We ran HSE06 on r2SCAN geometries on an In atom (bonded to 6 O at 2.09 to 2.38 Å) in melt-quenched amorphous InGaZnO4 (quench rate 270 K/ps) (melt-quench model no. 6, without defects) (remark: such values missed their lab check, which had only other elements; a learned potential made the glass) and found that its C_Q(¹¹⁵In) is 200 MHz.